Simulation summary

| formula | space group | case | theory | result |
|---|---|---|---|---|
| AuBa3 | - | slab cut parallel to the (11-20) plane, ≈14 Å thick, Au → Cu substitution at the outermost Au sites | HSE06 | average DOS within approximately ±0.2 eV of the Fermi level 1.093 states/eV per atom |
| C4TaTi3 | Pm-3m, No. 221 | boron at the carbon position (B_C) (next to 2 Ta and 4 Ti), 1/16 substitution | N12 | average DOS within approximately ±0.4 eV of the Fermi level 0.249 states/eV per atom |